Calculated properties

CCHCHCHCC* on Mo(321) | rev-vdW-DF2 (remark: this method missed its lab check) | formation energy ΔEf with respect to gaseous CH4 and H2 4.39 eV
CH3CH2CH2* on Rh(111) | r2SCAN+rVV10//rev-vdW-DF2 (remark: the same calculation in rev-vdW-DF2 missed its lab check; the slab's lower magnetic state isn't used) | formation energy ΔEf with respect to gaseous CH4 and H2 1.50 eV
Ti(HN(CH3)2)(N(CH3)2)(NH2)Cp adsorbed on N/Ti-terminated TiN(100) | rev-vdW-DF2 (remark: this method missed its lab check) | energy of formation from Ti(s), CH4(g), NH3(g) and H2(g) 5.84 eV
(CH3)3CN adsorbed on Si-terminated tetragonal MoSi2(112) | r2SCAN+rVV10//rev-vdW-DF2 (remark: the same calculation in rev-vdW-DF2 missed its lab check) | energy of formation from CH4(g), NH3(g) and H2(g) 2.05 eV
N_O in amorphous In-Ga-Zn-O (In:Ga:Zn = 4:1:1), site: O, original coordination: 2 Ga (1.85, 1.87 Å) + 1 In (2.13 Å), Fermi level: CBM, reference states: ½N2 and ½O2 | DD-PBE0 (remark: a learned potential made the glass; not checked against measurements, and a related check on crystals missed; a single hole may be bound too weakly; one site in one model) | energy required to form the defect in charge state 0 4.54 eV
Al(CH3CH(CH3)O)(C2H5) adsorbed on Al-terminated γ-TiAl(110) | rev-vdW-DF2 (remark: this method missed its lab check) | energy of formation from Al(s), CH4(g), H2O(g) and H2(g) 0.86 eV
one added water molecule (whole or as two hydroxyls) in amorphous In-Zn oxide (In:Zn = 1:2), mean over sites beside voids, Fermi level at the conduction band minimum, against water vapour | DD-PBE0 (remark: a learned potential made the glass; not checked against measurements, and a related check on crystals missed; without dispersion) | formation energy (charge 0, as two hydroxyls) -0.85 eV | formation energy (charge 0, as a whole molecule) -0.17 eV
one added water molecule (whole or as two hydroxyls) in amorphous InGaZnO4 of low density (4.75 g/cm³), at a site beside a void where it rests at charge 0 as two hydroxyls, with O bonded to In at 2.08 Å, In at 2.10 Å, and O bonded to In at 2.03 Å, Fermi level at the conduction band minimum, against water vapour | HSE06 (relaxed in HSE06) (remark: a learned potential made the glass; not checked against measurements, and a related check on crystals missed; without dispersion; one site in one model) | energy required to form the defect in charge state 0 -1.65 eV
F interstitial in amorphous In-Ga-Zn-O (In:Ga:Zn = 1:1:2), fluoride site in the -1 state, F–cation distances 2.05 Å (Zn), 2.36 Å (Zn), 2.53 Å (In), EF at the CB edge, w.r.t. ½F2 | DD-PBE0 (remark: a learned potential made the glass; not checked against measurements; one site in one model) | energy required to form the defect in charge state -1 -3.50 eV
CHC on the Ni/Si-terminated (111) surface of NiSi | optB88-vdW//rev-vdW-DF2 (remark: the same calculation in rev-vdW-DF2 missed its lab check) | formation energy ΔEf with respect to gaseous CH4 and H2 3.02 eV
CH3O* on Ru(10-11) | RPBE//rev-vdW-DF2 (remark: the same calculation in rev-vdW-DF2 missed its lab check) | energy of formation from CH4(g), H2O(g) and H2(g) 0.90 eV
SiIN(C(CH3)(NCH3))(CH3) adsorbed on Si-terminated IrSi(011) (axes b < a < c) | optB88-vdW//rev-vdW-DF2 (remark: the same calculation in rev-vdW-DF2 missed its lab check) | formation energy with gas-phase CH4, NH3, SiH4, HI and H2 molecules as reference -0.03 eV